Relaxed structures from a DFT study of these cases:
- the reaction MoOCl4 → MoOCl3* + Cl* on bare Ru(0001)
- the reaction MoOCl4 → MoCl4* + O* on bare Ru(0001)

They can include metastable forms and reference structures, such as a clean host or a free molecule. Learned potentials proposed many of the starting structures, and made any amorphous part.

A slab (Cl4MoORu64), relaxed in r2SCAN+rVV10 with the first 32 atoms held:
70
Lattice="10.788 0 0 -5.394 9.3427 0 0 0 25" pbc="T T F"
Ru 0 1.557 6
Ru 2.697 1.557 6
Ru 5.394 1.557 6
Ru 8.091 1.557 6
Ru -1.348 3.893 6
Ru 1.348 3.893 6
Ru 4.045 3.893 6
Ru 6.743 3.893 6
Ru -2.697 6.228 6
Ru 0 6.228 6
Ru 2.697 6.228 6
Ru 5.394 6.228 6
Ru -4.045 8.564 6
Ru -1.348 8.564 6
Ru 1.348 8.564 6
Ru 4.045 8.564 6
Ru 1.348 0.779 8.126
Ru 4.045 0.779 8.126
Ru 6.743 0.779 8.126
Ru 9.44 0.779 8.126
Ru 0 3.114 8.126
Ru 2.697 3.114 8.126
Ru 5.394 3.114 8.126
Ru 8.091 3.114 8.126
Ru -1.348 5.45 8.126
Ru 1.348 5.45 8.126
Ru 4.045 5.45 8.126
Ru 6.743 5.45 8.126
Ru -2.697 7.786 8.126
Ru 0 7.786 8.126
Ru 2.697 7.786 8.126
Ru 5.394 7.786 8.126
Ru 2.709 1.568 10.236
Ru 8.079 1.56 10.235
Ru 1.343 3.893 10.234
Ru 2.696 6.242 10.247
Ru 5.387 6.22 10.235
Ru -1.353 8.563 10.234
Ru 1.357 8.561 10.247
Ru -0.017 1.561 10.257
Ru 5.391 1.56 10.256
Ru -1.353 3.883 10.255
Ru 4.044 3.892 10.257
Ru 6.742 3.895 10.269
Ru -2.71 6.233 10.255
Ru 0.003 6.234 10.257
Ru -4.053 8.551 10.256
Ru 4.053 8.572 10.287
Ru 1.324 0.768 12.29
Ru 4.035 0.768 12.309
Ru 6.735 0.798 12.277
Ru 0.01 3.138 12.327
Ru 2.679 3.116 12.31
Ru 5.4 3.123 12.292
Ru 8.06 3.136 12.291
Ru -1.393 5.428 12.272
Ru 4.057 5.441 12.277
Ru 6.741 5.416 12.292
Ru 1.359 5.454 12.315
Ru -2.674 7.788 12.324
Ru 0.004 7.801 12.318
Ru 2.662 7.77 12.283
Ru 9.39 0.804 12.397
Ru 5.387 7.735 12.394
Cl 1.354 3.957 14.243
Cl -1.3 8.548 14.246
Mo 0.345 0.215 14.502
Cl 8.93 0.99 14.813
Cl 5.365 7.255 14.819
O 1.513 0.918 15.478

A slab (Cl4MoORu64), relaxed in r2SCAN+rVV10 with the first 32 atoms held:
70
Lattice="10.788 0 0 -5.394 9.3427 0 0 0 25" pbc="T T F"
Ru 0 1.557 6
Ru 2.697 1.557 6
Ru 5.394 1.557 6
Ru 8.091 1.557 6
Ru -1.348 3.893 6
Ru 1.348 3.893 6
Ru 4.045 3.893 6
Ru 6.743 3.893 6
Ru -2.697 6.228 6
Ru 0 6.228 6
Ru 2.697 6.228 6
Ru 5.394 6.228 6
Ru -4.045 8.564 6
Ru -1.348 8.564 6
Ru 1.348 8.564 6
Ru 4.045 8.564 6
Ru 1.348 0.779 8.126
Ru 4.045 0.779 8.126
Ru 6.743 0.779 8.126
Ru 9.44 0.779 8.126
Ru 0 3.114 8.126
Ru 2.697 3.114 8.126
Ru 5.394 3.114 8.126
Ru 8.091 3.114 8.126
Ru -1.348 5.45 8.126
Ru 1.348 5.45 8.126
Ru 4.045 5.45 8.126
Ru 6.743 5.45 8.126
Ru -2.697 7.786 8.126
Ru 0 7.786 8.126
Ru 2.697 7.786 8.126
Ru 5.394 7.786 8.126
Ru -0.008 1.548 10.247
Ru 1.349 3.891 10.221
Ru 2.701 6.227 10.216
Ru -1.359 8.565 10.248
Ru 4.051 8.577 10.244
Ru 2.703 1.555 10.256
Ru 5.389 1.565 10.254
Ru 8.09 1.564 10.261
Ru -1.352 3.908 10.277
Ru 4.048 3.901 10.273
Ru 6.742 3.891 10.253
Ru -2.688 6.231 10.264
Ru 0.002 6.227 10.258
Ru 5.388 6.218 10.271
Ru -4.043 8.551 10.261
Ru 1.341 8.572 10.259
Ru 1.353 0.775 12.307
Ru 4.064 0.783 12.287
Ru 6.743 0.82 12.293
Ru 9.408 0.784 12.286
Ru 0.006 3.073 12.302
Ru 2.687 3.099 12.314
Ru 5.412 3.111 12.305
Ru 8.067 3.088 12.3
Ru 1.362 5.415 12.313
Ru 4.004 5.474 12.34
Ru 6.73 5.462 12.294
Ru -2.721 7.8 12.298
Ru 2.724 7.803 12.294
Ru 5.425 7.786 12.284
Ru -0.009 7.856 12.341
Ru -1.401 5.435 12.41
Cl 1.358 2.232 14.237
Cl 3.2 6.759 14.445
O 0.203 7.765 14.395
Mo 0.571 6.048 14.485
Cl -1.63 5.227 14.795
Cl 1.293 4.918 16.351

A slab (Cl4MoORu64), relaxed in r2SCAN+rVV10 with the first 32 atoms held:
70
Lattice="10.788 0 0 -5.394 9.3427 0 0 0 25" pbc="T T F"
Ru 0 1.557 6
Ru 2.697 1.557 6
Ru 5.394 1.557 6
Ru 8.091 1.557 6
Ru -1.348 3.893 6
Ru 1.348 3.893 6
Ru 4.045 3.893 6
Ru 6.743 3.893 6
Ru -2.697 6.228 6
Ru 0 6.228 6
Ru 2.697 6.228 6
Ru 5.394 6.228 6
Ru -4.045 8.564 6
Ru -1.348 8.564 6
Ru 1.348 8.564 6
Ru 4.045 8.564 6
Ru 1.348 0.779 8.126
Ru 4.045 0.779 8.126
Ru 6.743 0.779 8.126
Ru 9.44 0.779 8.126
Ru 0 3.114 8.126
Ru 2.697 3.114 8.126
Ru 5.394 3.114 8.126
Ru 8.091 3.114 8.126
Ru -1.348 5.45 8.126
Ru 1.348 5.45 8.126
Ru 4.045 5.45 8.126
Ru 6.743 5.45 8.126
Ru -2.697 7.786 8.126
Ru 0 7.786 8.126
Ru 2.697 7.786 8.126
Ru 5.394 7.786 8.126
Ru 5.396 1.569 10.232
Ru -2.7 6.219 10.218
Ru -0.01 6.23 10.231
Ru -1.358 8.572 10.25
Ru 4.042 8.566 10.232
Ru -0.015 1.57 10.259
Ru 2.701 1.556 10.271
Ru 8.087 1.564 10.267
Ru -1.354 3.898 10.259
Ru 1.353 3.889 10.252
Ru 4.041 3.885 10.252
Ru 6.736 3.895 10.259
Ru 2.695 6.224 10.251
Ru 5.405 6.234 10.257
Ru -4.046 8.561 10.257
Ru 1.334 8.569 10.254
Ru 1.317 0.829 12.334
Ru 6.735 0.824 12.283
Ru 9.425 0.788 12.313
Ru -0.012 3.113 12.283
Ru 5.403 3.141 12.291
Ru 8.073 3.126 12.295
Ru 2.699 3.15 12.291
Ru 1.358 5.435 12.312
Ru 4.053 5.413 12.282
Ru -1.353 5.459 12.33
Ru 6.747 5.454 12.29
Ru 0.002 7.745 12.306
Ru 2.708 7.803 12.288
Ru 5.366 7.774 12.327
Ru 4.075 0.813 12.399
Ru -2.727 7.767 12.385
Cl 0.09 6.182 14.241
Cl 3.969 8.56 14.238
O 1.38 0.638 14.419
Mo -2.653 8.879 14.443
Cl 4.726 0.802 14.755
Cl -2.553 7.434 16.2

A slab (Cl4MoORu64), relaxed in r2SCAN+rVV10 with the first 32 atoms held:
70
Lattice="10.788 0 0 -5.394 9.3427 0 0 0 25" pbc="T T F"
Ru 0 1.557 6
Ru 2.697 1.557 6
Ru 5.394 1.557 6
Ru 8.091 1.557 6
Ru -1.348 3.893 6
Ru 1.348 3.893 6
Ru 4.045 3.893 6
Ru 6.743 3.893 6
Ru -2.697 6.228 6
Ru 0 6.228 6
Ru 2.697 6.228 6
Ru 5.394 6.228 6
Ru -4.045 8.564 6
Ru -1.348 8.564 6
Ru 1.348 8.564 6
Ru 4.045 8.564 6
Ru 1.348 0.779 8.126
Ru 4.045 0.779 8.126
Ru 6.743 0.779 8.126
Ru 9.44 0.779 8.126
Ru 0 3.114 8.126
Ru 2.697 3.114 8.126
Ru 5.394 3.114 8.126
Ru 8.091 3.114 8.126
Ru -1.348 5.45 8.126
Ru 1.348 5.45 8.126
Ru 4.045 5.45 8.126
Ru 6.743 5.45 8.126
Ru -2.697 7.786 8.126
Ru 0 7.786 8.126
Ru 2.697 7.786 8.126
Ru 5.394 7.786 8.126
Ru 2.701 1.569 10.247
Ru 4.037 3.882 10.244
Ru 5.397 6.226 10.216
Ru -4.043 8.565 10.22
Ru 1.343 8.573 10.247
Ru 8.093 1.548 10.265
Ru -0.015 1.553 10.276
Ru 5.406 1.562 10.261
Ru -1.347 3.895 10.253
Ru 1.342 3.891 10.261
Ru 6.749 3.903 10.271
Ru -2.703 6.223 10.273
Ru -0.009 6.229 10.254
Ru 2.686 6.231 10.258
Ru -1.344 8.56 10.256
Ru 4.048 8.564 10.259
Ru 1.387 0.793 12.301
Ru 4.05 0.776 12.307
Ru 6.718 0.792 12.298
Ru 0.01 3.149 12.3
Ru 2.676 3.139 12.286
Ru 5.409 3.087 12.284
Ru 8.076 3.119 12.293
Ru -1.337 5.436 12.305
Ru 1.313 5.429 12.293
Ru 4.044 5.418 12.294
Ru 6.702 5.472 12.34
Ru -2.688 7.802 12.313
Ru 0.006 7.768 12.287
Ru 2.632 7.76 12.341
Ru 5.434 7.79 12.315
Ru 9.426 0.831 12.409
Cl 2.79 0.044 14.238
Cl 5.179 5.52 14.447
O 2.817 7.616 14.394
Mo 4.493 8.143 14.488
Cl 9.502 1.12 14.795
Cl 5.832 8.077 16.355

A slab (Cl4MoORu64), relaxed in r2SCAN+rVV10 with the first 32 atoms held:
70
Lattice="10.788 0 0 -5.394 9.3427 0 0 0 25" pbc="T T F"
Ru 0 1.557 6
Ru 2.697 1.557 6
Ru 5.394 1.557 6
Ru 8.091 1.557 6
Ru -1.348 3.893 6
Ru 1.348 3.893 6
Ru 4.045 3.893 6
Ru 6.743 3.893 6
Ru -2.697 6.228 6
Ru 0 6.228 6
Ru 2.697 6.228 6
Ru 5.394 6.228 6
Ru -4.045 8.564 6
Ru -1.348 8.564 6
Ru 1.348 8.564 6
Ru 4.045 8.564 6
Ru 1.348 0.779 8.126
Ru 4.045 0.779 8.126
Ru 6.743 0.779 8.126
Ru 9.44 0.779 8.126
Ru 0 3.114 8.126
Ru 2.697 3.114 8.126
Ru 5.394 3.114 8.126
Ru 8.091 3.114 8.126
Ru -1.348 5.45 8.126
Ru 1.348 5.45 8.126
Ru 4.045 5.45 8.126
Ru 6.743 5.45 8.126
Ru -2.697 7.786 8.126
Ru 0 7.786 8.126
Ru 2.697 7.786 8.126
Ru 5.394 7.786 8.126
Ru 8.084 1.562 10.247
Ru 6.731 3.888 10.249
Ru 5.39 6.23 10.245
Ru -1.343 8.566 10.213
Ru 4.048 8.562 10.213
Ru 0.002 1.562 10.262
Ru 2.698 1.56 10.264
Ru 5.389 1.575 10.254
Ru -1.343 3.891 10.254
Ru 1.342 3.895 10.257
Ru 4.041 3.894 10.26
Ru 0.005 6.23 10.256
Ru 2.702 6.222 10.257
Ru -2.707 6.256 10.269
Ru -4.045 8.552 10.264
Ru 1.341 8.555 10.252
Ru 1.328 0.844 12.338
Ru 4.063 0.801 12.307
Ru 6.757 0.783 12.282
Ru 9.408 0.78 12.286
Ru 0.03 3.135 12.289
Ru 2.696 3.136 12.295
Ru 5.344 3.124 12.292
Ru 8.087 3.139 12.284
Ru -1.349 5.418 12.311
Ru 1.36 5.433 12.293
Ru 4.026 5.428 12.307
Ru 6.736 5.424 12.324
Ru -0.019 7.776 12.293
Ru 2.696 7.794 12.317
Ru 5.302 7.735 12.383
Ru -2.634 7.768 12.455
Cl 8.041 0.037 14.244
Cl 8.136 4.565 14.236
Mo -4.325 8.166 14.29
Cl -1.207 8.635 14.27
O 1.161 0.598 14.388
Cl 6.11 6.825 16.092

A slab (Cl4MoORu64), relaxed in r2SCAN+rVV10 with the first 32 atoms held:
70
Lattice="10.788 0 0 -5.394 9.3427 0 0 0 25" pbc="T T F"
Ru 0 1.557 6
Ru 2.697 1.557 6
Ru 5.394 1.557 6
Ru 8.091 1.557 6
Ru -1.348 3.893 6
Ru 1.348 3.893 6
Ru 4.045 3.893 6
Ru 6.743 3.893 6
Ru -2.697 6.228 6
Ru 0 6.228 6
Ru 2.697 6.228 6
Ru 5.394 6.228 6
Ru -4.045 8.564 6
Ru -1.348 8.564 6
Ru 1.348 8.564 6
Ru 4.045 8.564 6
Ru 1.348 0.779 8.126
Ru 4.045 0.779 8.126
Ru 6.743 0.779 8.126
Ru 9.44 0.779 8.126
Ru 0 3.114 8.126
Ru 2.697 3.114 8.126
Ru 5.394 3.114 8.126
Ru 8.091 3.114 8.126
Ru -1.348 5.45 8.126
Ru 1.348 5.45 8.126
Ru 4.045 5.45 8.126
Ru 6.743 5.45 8.126
Ru -2.697 7.786 8.126
Ru 0 7.786 8.126
Ru 2.697 7.786 8.126
Ru 5.394 7.786 8.126
Ru -0.012 1.563 10.249
Ru 2.683 1.565 10.239
Ru 5.412 1.57 10.217
Ru -2.706 6.227 10.243
Ru 2.699 6.223 10.248
Ru 5.4 6.233 10.248
Ru 1.347 8.564 10.232
Ru 8.087 1.561 10.257
Ru -1.354 3.897 10.269
Ru 1.336 3.895 10.252
Ru 4.041 3.89 10.253
Ru 6.735 3.898 10.275
Ru -0.008 6.233 10.257
Ru -4.041 8.568 10.274
Ru -1.358 8.556 10.269
Ru 4.052 8.561 10.251
Ru 1.284 0.804 12.348
Ru 4.054 0.752 12.283
Ru 6.744 0.763 12.315
Ru 9.443 0.799 12.284
Ru -0.04 3.132 12.291
Ru 5.352 3.111 12.327
Ru 8.103 3.123 12.299
Ru 2.708 3.163 12.314
Ru -1.349 5.42 12.297
Ru 1.332 5.421 12.282
Ru 6.733 5.439 12.296
Ru 4.063 5.481 12.285
Ru 0.04 7.778 12.323
Ru 2.71 7.777 12.318
Ru 5.364 7.774 12.29
Ru -2.712 7.761 12.422
Cl 1.448 8.531 14.236
O 1.467 0.86 14.418
Cl 3.877 2.799 14.444
Mo 3.118 0.288 14.504
Cl -2.778 7.316 14.777
Cl 4.438 0.237 16.387

A slab (Cl4MoORu64), relaxed in r2SCAN+rVV10 with the first 32 atoms held:
70
Lattice="10.788 0 0 -5.394 9.3427 0 0 0 25" pbc="T T F"
Ru 0 1.557 6
Ru 2.697 1.557 6
Ru 5.394 1.557 6
Ru 8.091 1.557 6
Ru -1.348 3.893 6
Ru 1.348 3.893 6
Ru 4.045 3.893 6
Ru 6.743 3.893 6
Ru -2.697 6.228 6
Ru 0 6.228 6
Ru 2.697 6.228 6
Ru 5.394 6.228 6
Ru -4.045 8.564 6
Ru -1.348 8.564 6
Ru 1.348 8.564 6
Ru 4.045 8.564 6
Ru 1.348 0.779 8.126
Ru 4.045 0.779 8.126
Ru 6.743 0.779 8.126
Ru 9.44 0.779 8.126
Ru 0 3.114 8.126
Ru 2.697 3.114 8.126
Ru 5.394 3.114 8.126
Ru 8.091 3.114 8.126
Ru -1.348 5.45 8.126
Ru 1.348 5.45 8.126
Ru 4.045 5.45 8.126
Ru 6.743 5.45 8.126
Ru -2.697 7.786 8.126
Ru 0 7.786 8.126
Ru 2.697 7.786 8.126
Ru 5.394 7.786 8.126
Ru -1.358 3.898 10.248
Ru 1.343 3.887 10.248
Ru 6.749 3.891 10.244
Ru 2.695 6.229 10.231
Ru -4.035 8.573 10.239
Ru -1.34 8.569 10.249
Ru 4.023 8.578 10.216
Ru 0 1.554 10.254
Ru 2.704 1.558 10.252
Ru 5.394 1.562 10.268
Ru 8.093 1.564 10.275
Ru 4.049 3.897 10.257
Ru -2.706 6.233 10.273
Ru -0.012 6.226 10.251
Ru 5.398 6.22 10.27
Ru 1.349 8.568 10.257
Ru 1.332 0.828 12.315
Ru 4.08 0.797 12.29
Ru 6.724 0.787 12.3
Ru 9.474 0.776 12.327
Ru -0.023 3.146 12.285
Ru 2.708 3.085 12.282
Ru 5.389 3.083 12.297
Ru 8.095 3.104 12.297
Ru -1.327 5.437 12.289
Ru 1.328 5.442 12.316
Ru 3.997 5.442 12.322
Ru -2.64 7.81 12.348
Ru -0.01 7.806 12.284
Ru 2.692 7.771 12.314
Ru 5.378 7.758 12.283
Ru 6.749 5.426 12.419
Cl 2.586 6.198 14.237
Cl 0.168 0.462 14.444
O -2.82 7.86 14.419
Mo 6.316 7.29 14.503
Cl 6.801 4.974 14.776
Cl 4.994 7.249 16.386

A slab (Cl4MoORu64), relaxed in r2SCAN+rVV10 with the first 32 atoms held:
70
Lattice="10.788 0 0 -5.394 9.3427 0 0 0 25" pbc="T T F"
Ru 0 1.557 6
Ru 2.697 1.557 6
Ru 5.394 1.557 6
Ru 8.091 1.557 6
Ru -1.348 3.893 6
Ru 1.348 3.893 6
Ru 4.045 3.893 6
Ru 6.743 3.893 6
Ru -2.697 6.228 6
Ru 0 6.228 6
Ru 2.697 6.228 6
Ru 5.394 6.228 6
Ru -4.045 8.564 6
Ru -1.348 8.564 6
Ru 1.348 8.564 6
Ru 4.045 8.564 6
Ru 1.348 0.779 8.126
Ru 4.045 0.779 8.126
Ru 6.743 0.779 8.126
Ru 9.44 0.779 8.126
Ru 0 3.114 8.126
Ru 2.697 3.114 8.126
Ru 5.394 3.114 8.126
Ru 8.091 3.114 8.126
Ru -1.348 5.45 8.126
Ru 1.348 5.45 8.126
Ru 4.045 5.45 8.126
Ru 6.743 5.45 8.126
Ru -2.697 7.786 8.126
Ru 0 7.786 8.126
Ru 2.697 7.786 8.126
Ru 5.394 7.786 8.126
Ru 2.695 1.564 10.238
Ru 5.396 1.552 10.249
Ru -2.712 6.231 10.244
Ru -0.017 6.236 10.235
Ru 2.717 6.245 10.204
Ru 1.347 8.562 10.246
Ru -0.007 1.557 10.261
Ru 8.092 1.559 10.256
Ru -1.345 3.899 10.274
Ru 1.348 3.885 10.259
Ru 4.035 3.897 10.255
Ru 6.742 3.894 10.258
Ru 5.391 6.227 10.261
Ru -4.059 8.564 10.27
Ru -1.353 8.564 10.257
Ru 4.035 8.566 10.278
Ru 1.344 0.768 12.32
Ru 4.045 0.781 12.304
Ru 6.747 0.814 12.287
Ru 9.428 0.765 12.293
Ru 2.712 3.093 12.335
Ru 5.415 3.131 12.288
Ru 8.048 3.105 12.293
Ru 1.37 5.431 12.253
Ru 4.058 5.45 12.291
Ru 6.7 5.449 12.295
Ru -1.408 5.48 12.34
Ru -2.744 7.766 12.284
Ru 0.028 7.811 12.301
Ru 2.661 7.769 12.335
Ru 5.389 7.769 12.3
Ru -0.036 3.111 12.419
Cl 2.751 1.467 14.239
Mo 0.614 4.923 14.533
Cl 1.253 7.463 14.452
Cl -0.471 2.785 14.759
Cl -1.634 5.863 14.764
O 1.982 4.637 15.458

A slab (Cl4MoORu64), relaxed in r2SCAN+rVV10 with the first 32 atoms held:
70
Lattice="10.788 0 0 -5.394 9.3427 0 0 0 25" pbc="T T F"
Ru 0 1.557 6
Ru 2.697 1.557 6
Ru 5.394 1.557 6
Ru 8.091 1.557 6
Ru -1.348 3.893 6
Ru 1.348 3.893 6
Ru 4.045 3.893 6
Ru 6.743 3.893 6
Ru -2.697 6.228 6
Ru 0 6.228 6
Ru 2.697 6.228 6
Ru 5.394 6.228 6
Ru -4.045 8.564 6
Ru -1.348 8.564 6
Ru 1.348 8.564 6
Ru 4.045 8.564 6
Ru 1.348 0.779 8.126
Ru 4.045 0.779 8.126
Ru 6.743 0.779 8.126
Ru 9.44 0.779 8.126
Ru 0 3.114 8.126
Ru 2.697 3.114 8.126
Ru 5.394 3.114 8.126
Ru 8.091 3.114 8.126
Ru -1.348 5.45 8.126
Ru 1.348 5.45 8.126
Ru 4.045 5.45 8.126
Ru 6.743 5.45 8.126
Ru -2.697 7.786 8.126
Ru 0 7.786 8.126
Ru 2.697 7.786 8.126
Ru 5.394 7.786 8.126
Ru -0.003 1.562 10.242
Ru 5.388 1.559 10.249
Ru 1.345 3.892 10.219
Ru 6.731 3.901 10.237
Ru 4.04 8.556 10.246
Ru 2.686 1.553 10.264
Ru 8.099 1.558 10.259
Ru -1.344 3.897 10.263
Ru 4.048 3.887 10.261
Ru -2.699 6.228 10.259
Ru -0.014 6.231 10.264
Ru 2.697 6.24 10.257
Ru 5.405 6.236 10.264
Ru -4.048 8.571 10.261
Ru -1.348 8.566 10.254
Ru 1.339 8.567 10.261
Ru 9.432 0.734 12.338
Ru 1.373 0.775 12.301
Ru 4.045 0.759 12.302
Ru 6.714 0.755 12.291
Ru 2.69 3.121 12.318
Ru 5.387 3.107 12.284
Ru 8.021 3.111 12.31
Ru 1.371 5.449 12.297
Ru -1.359 5.484 12.349
Ru 4.044 5.451 12.308
Ru 6.723 5.473 12.291
Ru -2.716 7.804 12.294
Ru 0 7.816 12.297
Ru 2.672 7.804 12.284
Ru 5.409 7.776 12.288
Ru 0.021 3.099 12.373
Cl 2.764 4.707 14.231
Mo -0.781 2.996 14.603
Cl 7.458 3.014 14.656
Cl 9.649 0.591 14.757
Cl -1.151 5.416 14.774
O 0.58 2.996 15.581

A slab (Cl4MoORu64), relaxed in r2SCAN+rVV10 with the first 32 atoms held:
70
Lattice="10.788 0 0 -5.394 9.3427 0 0 0 25" pbc="T T F"
Ru 0 1.557 6
Ru 2.697 1.557 6
Ru 5.394 1.557 6
Ru 8.091 1.557 6
Ru -1.348 3.893 6
Ru 1.348 3.893 6
Ru 4.045 3.893 6
Ru 6.743 3.893 6
Ru -2.697 6.228 6
Ru 0 6.228 6
Ru 2.697 6.228 6
Ru 5.394 6.228 6
Ru -4.045 8.564 6
Ru -1.348 8.564 6
Ru 1.348 8.564 6
Ru 4.045 8.564 6
Ru 1.348 0.779 8.126
Ru 4.045 0.779 8.126
Ru 6.743 0.779 8.126
Ru 9.44 0.779 8.126
Ru 0 3.114 8.126
Ru 2.697 3.114 8.126
Ru 5.394 3.114 8.126
Ru 8.091 3.114 8.126
Ru -1.348 5.45 8.126
Ru 1.348 5.45 8.126
Ru 4.045 5.45 8.126
Ru 6.743 5.45 8.126
Ru -2.697 7.786 8.126
Ru 0 7.786 8.126
Ru 2.697 7.786 8.126
Ru 5.394 7.786 8.126
Ru -0.002 1.561 10.238
Ru 1.343 3.902 10.248
Ru 6.743 3.876 10.221
Ru 5.376 6.231 10.207
Ru 8.086 1.547 10.259
Ru 2.7 1.554 10.252
Ru 5.389 1.557 10.263
Ru -1.36 3.901 10.27
Ru 4.038 3.896 10.26
Ru -2.694 6.236 10.264
Ru -0.008 6.225 10.25
Ru 2.694 6.219 10.274
Ru -4.043 8.568 10.276
Ru -1.351 8.556 10.257
Ru 1.339 8.562 10.268
Ru 4.031 8.572 10.255
Ru 1.331 0.809 12.304
Ru 4.066 0.797 12.291
Ru 6.721 0.779 12.3
Ru 9.429 0.781 12.315
Ru 0.002 3.094 12.306
Ru 2.715 3.125 12.289
Ru 5.392 3.098 12.293
Ru 8.045 3.106 12.295
Ru 6.722 5.397 12.258
Ru 1.355 5.464 12.296
Ru 4.091 5.453 12.341
Ru 0.033 7.809 12.304
Ru 2.657 7.795 12.287
Ru 5.375 7.751 12.29
Ru -1.325 5.423 12.402
Ru -2.692 7.853 12.359
Cl -0.037 1.544 14.248
Mo -3.19 5.72 14.523
Cl 5.075 6.564 14.463
Cl -0.8 5.477 14.756
Cl -2.789 8.104 14.8
O 7.103 4.402 15.435

A slab (Cl4MoORu64, net moment 1 μB), relaxed in r2SCAN+rVV10 with the first 32 atoms held:
70
Lattice="10.788 0 0 -5.394 9.3427 0 0 0 25" pbc="T T F"
Ru 0 1.557 6
Ru 2.697 1.557 6
Ru 5.394 1.557 6
Ru 8.091 1.557 6
Ru -1.348 3.893 6
Ru 1.348 3.893 6
Ru 4.045 3.893 6
Ru 6.743 3.893 6
Ru -2.697 6.228 6
Ru 0 6.228 6
Ru 2.697 6.228 6
Ru 5.394 6.228 6
Ru -4.045 8.564 6
Ru -1.348 8.564 6
Ru 1.348 8.564 6
Ru 4.045 8.564 6
Ru 1.348 0.779 8.126
Ru 4.045 0.779 8.126
Ru 6.743 0.779 8.126
Ru 9.44 0.779 8.126
Ru 0 3.114 8.126
Ru 2.697 3.114 8.126
Ru 5.394 3.114 8.126
Ru 8.091 3.114 8.126
Ru -1.348 5.45 8.126
Ru 1.348 5.45 8.126
Ru 4.045 5.45 8.126
Ru 6.743 5.45 8.126
Ru -2.697 7.786 8.126
Ru 0 7.786 8.126
Ru 2.697 7.786 8.126
Ru 5.394 7.786 8.126
Ru 0 1.551 10.214
Ru -1.362 3.898 10.222
Ru 1.361 3.907 10.235
Ru 2.692 6.23 10.237
Ru -1.36 8.575 10.247
Ru 2.692 1.549 10.272
Ru 5.396 1.557 10.25
Ru 8.094 1.557 10.271
Ru 4.052 3.894 10.283
Ru 6.737 3.892 10.256
Ru -2.697 6.23 10.255
Ru 0.001 6.214 10.264
Ru 5.392 6.216 10.282
Ru -4.027 8.565 10.257
Ru 1.359 8.568 10.267
Ru 4.028 8.557 10.26
Ru 1.353 0.744 12.312
Ru 6.737 0.738 12.306
Ru 9.427 0.736 12.318
Ru 4.077 0.771 12.299
Ru 0.006 3.133 12.311
Ru 5.389 3.13 12.303
Ru 8.058 3.107 12.35
Ru -1.326 5.491 12.328
Ru 6.712 5.455 12.304
Ru -2.684 7.777 12.286
Ru -0.052 7.845 12.286
Ru 5.441 7.77 12.279
Ru 2.699 7.873 12.35
Ru 2.712 3.067 12.353
Ru 4.157 5.393 12.366
Ru 1.295 5.462 12.383
O 2.776 6.265 13.47
Cl 0.002 0.491 14.53
Mo -0.077 2.965 14.489
Cl -0.204 5.418 14.613
Cl 8.301 2.943 14.822
Cl 2.33 3.055 14.832

A slab (Cl4MoORu64), relaxed in r2SCAN+rVV10 with the first 32 atoms held:
70
Lattice="10.788 0 0 -5.394 9.3427 0 0 0 25" pbc="T T F"
Ru 0 1.557 6
Ru 2.697 1.557 6
Ru 5.394 1.557 6
Ru 8.091 1.557 6
Ru -1.348 3.893 6
Ru 1.349 3.893 6
Ru 4.046 3.893 6
Ru 6.743 3.893 6
Ru -2.697 6.229 6
Ru 0 6.229 6
Ru 2.697 6.229 6
Ru 5.394 6.229 6
Ru -4.045 8.564 6
Ru -1.348 8.564 6
Ru 1.349 8.564 6
Ru 4.046 8.564 6
Ru 1.349 0.779 8.126
Ru 4.045 0.779 8.126
Ru 6.743 0.779 8.126
Ru 9.44 0.779 8.126
Ru 0 3.114 8.126
Ru 2.697 3.114 8.126
Ru 5.394 3.114 8.126
Ru 8.091 3.114 8.126
Ru -1.348 5.45 8.126
Ru 1.349 5.45 8.126
Ru 4.046 5.45 8.126
Ru 6.743 5.45 8.126
Ru -2.697 7.786 8.126
Ru 0 7.786 8.126
Ru 2.697 7.786 8.126
Ru 5.394 7.786 8.126
Ru 8.095 1.555 10.248
Ru 1.355 3.88 10.243
Ru 2.721 6.231 10.217
Ru -0.043 6.253 10.181
Ru 0.007 1.562 10.259
Ru 2.692 1.575 10.261
Ru 5.391 1.557 10.255
Ru -1.348 3.901 10.283
Ru 4.039 3.886 10.281
Ru 6.742 3.89 10.27
Ru -2.704 6.223 10.255
Ru 5.406 6.227 10.25
Ru -4.053 8.572 10.267
Ru -1.34 8.571 10.272
Ru 1.337 8.563 10.283
Ru 4.038 8.573 10.26
Ru 1.339 5.488 12.21
Ru 1.358 0.731 12.304
Ru 4.054 0.747 12.297
Ru 6.734 0.79 12.308
Ru 9.439 0.757 12.292
Ru 5.423 3.101 12.301
Ru 8.057 3.122 12.307
Ru 6.781 5.449 12.299
Ru 4.058 5.47 12.312
Ru -2.729 7.81 12.297
Ru 2.71 7.76 12.327
Ru 5.422 7.805 12.288
Ru -0.051 3.07 12.388
Ru 2.744 3.105 12.447
Ru -1.39 5.446 12.352
Ru -0.003 7.783 12.353
O 0.065 5.998 13.738
Mo 1.346 4.505 14.412
Cl 3.254 6.335 14.439
Cl -0.457 2.96 14.731
Cl 2.951 2.744 14.812
Cl 1.15 5.201 16.621
